DFT results

r2SCAN+U run on BaSr2Fe2O6 in I4/mmm finished: 1D u_rms(Ba) at 298 K = 0.077 angstrom, 1D u_rms(Sr) at 298 K = 0.083 angstrom, 1D u_rms(Fe) at 298 K = 0.067 angstrom, 1D u_rms(O) at 298 K = 0.095 angstrom
DFT (r2SCAN) run on A15 Nb3Sb finished: 1D u_rms(Nb) at 298 K = 0.060 angstrom, 1D u_rms(Sb) at 298 K = 0.062 angstrom
DFT (r2SCAN) run on Sr5Nb4O15 in P-3c1 finished: 1D u_rms(Sr) at 298 K = 0.089 angstrom, 1D u_rms(Nb) at 298 K = 0.060 angstrom, 1D u_rms(O) at 298 K = 0.096 angstrom
r2SCAN+rVV10 run on Al2GeBr8 in C2/m finished: 1D u_rms(Al) at 298 K = 0.171 angstrom, 1D u_rms(Ge) at 298 K = 0.184 angstrom, 1D u_rms(Br) at 298 K = 0.197 angstrom
DFT (r2SCAN) run on Cu3AuS2 in P1 finished: 1D u_rms(Cu) at 298 K = 0.158 angstrom, 1D u_rms(Au) at 298 K = 0.128 angstrom, 1D u_rms(S) at 298 K = 0.115 angstrom
DFT (r2SCAN) run on LiMgAlF6 in P321 finished: 1D u_rms(Li) at 298 K = 0.114 angstrom, 1D u_rms(Mg) at 298 K = 0.078 angstrom, 1D u_rms(Al) at 298 K = 0.072 angstrom, 1D u_rms(F) at 298 K = 0.090 angstrom
r2SCAN+rVV10 run on AgIn3P2Te2 in P-4m2 finished: 1D u_rms(Ag) at 298 K = 0.201 angstrom, 1D u_rms(In) at 298 K = 0.115 angstrom, 1D u_rms(P) at 298 K = 0.104 angstrom, 1D u_rms(Te) at 298 K = 0.139 angstrom
DFT (r2SCAN) run on La6Mg22Al in Fm-3m finished: 1D u_rms(La) at 298 K = 0.133 angstrom, 1D u_rms(Mg) at 298 K = 0.119 angstrom, 1D u_rms(Al) at 298 K = 0.143 angstrom
DFT (r2SCAN) run on LaPdAs in P63/mmc finished: 1D u_rms(La) at 298 K = 0.087 angstrom, 1D u_rms(Pd) at 298 K = 0.100 angstrom, 1D u_rms(As) at 298 K = 0.095 angstrom
r2SCAN+U run on Zn2MnTeO6 in C2/c finished: 1D u_rms(Zn) at 298 K = 0.081 angstrom, 1D u_rms(Mn) at 298 K = 0.087 angstrom, 1D u_rms(Te) at 298 K = 0.060 angstrom, 1D u_rms(O) at 298 K = 0.084 angstrom
DFT (r2SCAN) run on SrAg2O4 in I41/a finished: 1D u_rms(Ag) at 298 K = 0.071 angstrom, 1D u_rms(Sr) at 298 K = 0.083 angstrom, 1D u_rms(O) at 298 K = 0.088 angstrom
r2SCAN+rVV10 run on Sr2Ca3As4 in P21/c finished: 1D u_rms(Sr) at 298 K = 0.104 angstrom, 1D u_rms(Ca) at 298 K = 0.102 angstrom, 1D u_rms(As) at 298 K = 0.097 angstrom